DFT results

| Formula | Space group | Theory | Remark | Hole mass (harmonic mean over directions) [m_e] |
|---|---|---|---|---|
| aluminum arsenate | P2₁ | MGGAC | doubtful | 3.221 |